Computed values

compound  case  method  remark  initial-state In 1s binding-energy shift (relative to its element's mean in the defect-free film) [eV]  initial-state In 1s binding-energy shift (relative to the same atom without the defect) [eV]
underdense amorphous InGaZnO4 of density 5.53 g/cm³  In atom (bonded to 4 O and 1 H; to 5 O without the defect; 2.35 Å from the defect) at an O vacancy holding one H (charge +1; as H on metal; the missing O was bonded to 1 In, 2 Ga and 1 Zn; nearest metals Ga at 1.7 Å, In at 2.5 Å, Ga at 2.6 Å, Zn at 2.7 Å and Ga at 3.4 Å)  r2SCAN  not checked against measurements; a learned potential made the glass; without the cell's charged background, about 0.2 eV higher per unit of positive charge; with the core hole its sign may differ  0.05  0.18
amorphous mixed oxide of indium, gallium and zinc in the atomic proportions 4:1:1  In atom (bonded to 6 O; to 5 O without the defect; 3.06 Å from the defect) at interstitial H (charge -1; as a hydroxyl; nearest metals In at 2.4 Å, Zn at 2.6 Å, In at 2.8 Å, In at 2.8 Å and In at 3.1 Å)  r2SCAN  not checked against measurements; a learned potential made the glass; metals trap two of the electrons, and in HSE06 such forms are almost never as stable as charge +1; includes a lasting rearrangement of the glass; without the cell's charged background, about 0.2 eV higher per unit of positive charge; with the core hole its sign may differ  -0.24  -0.08
In-Zn-O in the amorphous phase (In:Zn at. ratio 1:3)  In atom (bonded to 6 O; 3.81 Å from the defect) at an O vacancy (charge +2; the missing O was bonded to 2 In and 2 Zn; nearest metals Zn at 1.8 Å, Zn at 2.4 Å, In at 2.6 Å, Zn at 2.6 Å and In at 2.7 Å)  r2SCAN  not checked against measurements; a learned potential made the glass; without the cell's charged background, about 0.2 eV higher per unit of positive charge; with the core hole its sign may differ  -0.22  0.03
amorphous mixed oxide of indium, gallium and zinc in the atomic proportions 1:3:2  In atom (bonded to 5 O; 3.88 Å from the defect) at an O vacancy holding two H (charge +2; as one H on metal and a hydroxyl; the missing O was bonded to 2 In, 1 Ga and 1 Zn; nearest metals Ga at 1.7 Å, In at 2.2 Å, Zn at 2.6 Å, In at 2.7 Å and Ga at 3.7 Å)  r2SCAN  not checked against measurements; a learned potential made the glass; without the cell's charged background, about 0.2 eV higher per unit of positive charge; with the core hole its sign may differ  -0.03  0.03
amorphous mixed oxide of indium, gallium and zinc in the atomic proportions 10:1:1  In atom (with a share of the trapped electrons; neighbours O at 2.14, 2.14, 2.15 and 2.16 Å; nearest metal In at 3.13 Å; 1.84 Å from the defect) at an O vacancy (charge 0; the missing O was bonded to 3 In; nearest metals In at 1.8 Å, In at 2.3 Å, In at 2.3 Å, In at 3.1 Å and In at 3.6 Å)  r2SCAN  not checked against measurements; a learned potential made the glass; it may ionize in a larger cell; with the core hole its sign may differ  0.28  0.24
non-crystalline In2O3  In atom (bonded to 5 O; 3.99 Å from the defect) at an O vacancy holding one H (charge -1; as H on metal; the missing O was bonded to 3 In; nearest metals In at 1.4 Å, In at 1.9 Å, In at 2.3 Å, In at 3.1 Å and In at 3.8 Å)  r2SCAN  not checked against measurements; a learned potential made the glass; metals trap two of the electrons, and in HSE06 such forms are almost never as stable as charge +1; without the cell's charged background, about 0.2 eV higher per unit of positive charge; with the core hole its sign may differ  -0.05  0.03
In-Zn-O in the amorphous phase (In:Zn at. ratio 5:1)  In atom (bonded to 6 O; 3.93 Å from the defect) at interstitial H (charge -1; as H on metal; nearest metals In at 1.9 Å, In at 1.9 Å, In at 2.1 Å, In at 3.0 Å and In at 3.2 Å)  r2SCAN  not checked against measurements; a learned potential made the glass; usually not the lowest form at this charge; without the cell's charged background, about 0.2 eV higher per unit of positive charge; with the core hole its sign may differ  -0.04  -0.15
amorphous mixed oxide of indium, gallium and zinc in the atomic proportions 2:1:1  In atom (bonded to 4 O; to 5 O without the defect; 2.66 Å from the defect) at an O vacancy (charge 0; the missing O was bonded to 4 In; nearest metals In at 1.9 Å, In at 2.2 Å, In at 2.6 Å, In at 2.7 Å and Zn at 3.2 Å)  r2SCAN  not checked against measurements; a learned potential made the glass; with the core hole its sign may differ  0.07  0.18
In-Ga-O in the amorphous phase (In:Ga at. ratio 3:1)  In atom (bonded to 5 O; to 6 O without the defect; 3.61 Å from the defect) at interstitial H (charge -1; as H on metal; nearest metals In at 1.8 Å, In at 2.0 Å, Ga at 2.4 Å, In at 2.9 Å and In at 3.5 Å)  r2SCAN  not checked against measurements; a learned potential made the glass; usually not the lowest form at this charge; includes a lasting rearrangement of the glass; without the cell's charged background, about 0.2 eV higher per unit of positive charge; with the core hole its sign may differ  0.19  0.07
amorphous mixed oxide of indium, gallium and zinc in the atomic proportions 5:1:6  In atom (bonded to 6 O; 3.91 Å from the defect) at an O vacancy (charge +2; the missing O was bonded to 1 In and 3 Zn; nearest metals Zn at 2.0 Å, In at 2.3 Å, Zn at 2.4 Å, Zn at 2.5 Å and In at 3.6 Å)  r2SCAN  not checked against measurements; a learned potential made the glass; without the cell's charged background, about 0.2 eV higher per unit of positive charge; with the core hole its sign may differ  -0.46  0.02
amorphous mixed oxide of indium, gallium and zinc in the atomic proportions 4:2:3  In atom (bonded to 5 O; 3.21 Å from the defect) at an O vacancy (charge 0; the missing O was bonded to 1 In, 1 Ga and 1 Zn; nearest metals Ga at 1.5 Å, In at 1.7 Å, Zn at 2.3 Å, In at 3.2 Å and Zn at 3.4 Å)  r2SCAN  not checked against measurements; a learned potential made the glass; with the core hole its sign may differ  0.14  -0.11
amorphous mixed oxide of indium, gallium and zinc in the atomic proportions 1:1:2  In atom (bonded to 5 O; 3.35 Å from the defect) at an O vacancy (charge +2; the missing O was bonded to 2 Ga and 1 Zn; nearest metals Ga at 1.7 Å, Zn at 1.9 Å, Ga at 1.9 Å, Zn at 3.3 Å and In at 3.3 Å)  r2SCAN  not checked against measurements; a learned potential made the glass; the structure isn't a minimum in HSE06; includes a lasting rearrangement of the glass; without the cell's charged background, about 0.2 eV higher per unit of positive charge; with the core hole its sign may differ  0.06  0.02